hybrid DFT (HSE06) run on P21/c ZrO₂ with 12.5% of the cations replaced by Te, stress-free, one quasi-random Zr28Te4O64 cell (remark: not checked against measurements) finished: computed energy gap (counting any defect levels) = 3.96 eV
HSE06 on r2SCAN+rVV10 geometries run on wurtzite-structure AlN with an overall cation-site Sc fraction of 41.7% and the dopants filling adjacent cation layers along c in turn, stress-free, Al28Sc20N48 cell (remark: this method missed its lab check) finished: computed energy gap (counting any defect levels) = 4.54 eV
HSE06 on r2SCAN+rVV10 geometries run on α-PbO₂-type TiO₂ with 2 Ga and 1 Mo both substituting for Ti per 8 formula units, lowest arrangement found, stress-free, space group C2 (remark: not checked against measurements; the α-PbO2-type cell's phonons weren't tested) finished: computed energy gap = 3.59 eV
HSE06 on r2SCAN+rVV10 geometries run on ZrO₂ in the polar orthorhombic Pca2_1 structure with Y replacing 6.25% of the cations and O vacancies on 1.56% (compensating) and 3.12% (uncompensated) of the O sites, stress-free, one quasi-random Zr30Y2O61 cell, uniform polarization reversal through the tetragonal structure finished: computed energy gap (at the transition state) = 1.64 eV
HSE06 on r2SCAN+rVV10 geometries run on Co:ZrO₂ in the antipolar Pbca phase, 9.38 cation% Co, with compensating V_O on 4.69% of O sites, stress-free, one quasi-random Zr29Co3O61 cell (remark: not checked against measurements) finished: computed energy gap (counting any defect levels) = 4.05 eV
HSE06 on r2SCAN+rVV10 geometries run on 4-formula-unit perovskite SrTiO₃ cell containing 2 La in place of Sr and 1 vacant Sr site, lowest arrangement found, stress-free, space group Amm2 (remark: not checked against measurements) finished: computed energy gap = 3.73 eV
HSE06 on r2SCAN+rVV10 geometries run on layered hexagonal (held flat) AlN with Ca on 8.33% of the cation sites and Si on 8.33% of the cation sites, clamped to the wurtzite phase's (0001) plane at 0% biaxial strain, one quasi-random Al40Ca4Si4N48 cell (remark: this method missed its lab check) finished: computed energy gap (counting any defect levels) = 4.26 eV
HSE06 on r2SCAN+rVV10 geometries run on polar orthorhombic (Pca21) HfO2 with Si on 6.25% of the cation sites, with the dopants filling adjacent cation planes in turn, normal to the polar phase's c axis, stress-free, Hf30Si2O64 cell, uniform polarization reversal with oxygen crossing the cation planes, through Pbcm finished: computed energy gap (at the transition state) = 5.73 eV
HSE06 on r2SCAN+rVV10 geometries run on tetragonal (P42/nmc) ZrO2 with Ga on 6.25% of the cation sites and F on 3.12% of the anion sites, stress-free, one quasi-random Zr30Ga2O62F2 cell (remark: not checked against measurements) finished: computed energy gap (counting any defect levels) = 5.81 eV
HSE06 on r2SCAN+rVV10 geometries run on wurtzite AlN with Zn on 4.17% of the cation sites and Hf on 4.17% of the cation sites, stress-free, one quasi-random Al44Zn2Hf2N48 cell, lowest unconstrained path found for polarization reversal in 48 formula units finished: computed energy gap (at the transition state) = 4.44 eV
HSE06 on r2SCAN+rVV10 geometries run on bilayer of α-In2Se3-type Ga2S3 (fourfold side down) on α-In2Se3-type Ga2S3 (fourfold side up) in AcBbA BaAcB stacking, sites lettered from the bottom, anions in capitals (remark: not checked against measurements) finished: computed energy gap = 2.65 eV
DFT (LDA) run on polar orthorhombic (Pca21) HfO2 with Y on 6.25% of the cation sites and Nb on 6.25% of the cation sites, (001) film at 0% biaxial strain, one quasi-random Hf28Y2Nb2O64 cell (remark: not checked against measurements) finished: computed energy gap (counting any defect levels) = 3.16 eV